DFT results

We ran DFT (r2SCAN) on Pb2HgTiO5 (space group P4mm) and found that its heat of formation is -1.67 eV/atom.

When tetragonal AuCsICl2 (space group I4/mmm) is calculated with hybrid DFT (HSE06), the heat of formation is -1.00 eV/atom.

We ran DFT (r2SCAN) on hexagonal yttrium palladium arsenide YPdAs (space group P63mc) and found that its heat of formation is -1.29 eV/atom.

When cubic lithium magnesium germanide Li2MgGe (space group Fm-3m) is calculated with DFT (PBE), the heat of formation is -0.29 eV/atom.

We ran DFT (PBE) on hexagonal scandium beryllium boride Sc5Be3B12 (space group P-6m2) and found that its heat of formation is -0.61 eV/atom.

When hexagonal thallium tantalum sulfide Tl3TaS4 (space group P63) is calculated with DFT (PBE), the heat of formation is -0.71 eV/atom.

When tetragonal strontium chromium arsenide SrCr2As2 (space group I4/mmm) is calculated with DFT (PBE), the heat of formation is -0.50 eV/atom.

We ran DFT (r2SCAN) on triclinic Zn3Si2S7 (space group P1) and found that its heat of formation is -0.83 eV/atom.

When Ni3RhGa4 (space group R3) is calculated with DFT (r2SCAN), the heat of formation is -0.45 eV/atom.

When rhombohedral lithium nickel vanadium oxide Li2Ni3VO8 (space group R3m) is calculated with DFT (r2SCAN), the heat of formation is -1.64 eV/atom.

As measured, Mo2C (β, hexagonal, P63/mmc) has a formation enthalpy of -46 kJ/mol (298 K). We ran DFT (PBE) on orthorhombic molybdenum carbide Mo2C (space group Pnnm) and found that its heat of formation is -0.14 eV/atom.

When SnK2Cl6 (Fm-3m) is measured, the formation enthalpy is -1518 kJ/mol (single crystal, 298 K). We ran r2SCAN+rVV10 on monoclinic SnK2Cl6 and found that its heat of formation is -1.79 eV/atom.